First-principles data

INT3 of Si-O bond hydrolysis in the Si(OH)₃-OSi(OH)₃ cluster model of SiO₂ in water, 6 further explicit waters, in pure water, associative path; at this point: adduct | ωB97M-V/SMD//B3LYP-D4 | Si-O Wiberg bond order (bond to the leaving group) 0.34 | intrinsic atomic orbital partial charge on the central silicon atom 1.89 e | leaving O atom charge (IAO) -0.86 e
the first transition state in the aqueous cleavage of the Si-O bond of SiF3-OTi(OH)3 (a cluster model of a silicate of Ti) by HF2⁻, 3 further explicit waters, etchant at 1 mol/L, associative path; at this point: Si-F forms and H transfer | ωB97M-V/SMD//B3LYP-D4 | Si-O Wiberg bond order (bond to the leaving group) 0.89 | intrinsic atomic orbital partial charge on the central silicon atom 2.06 e | leaving O atom charge (IAO) -0.97 e | WBI(Si–F, forming) 0.13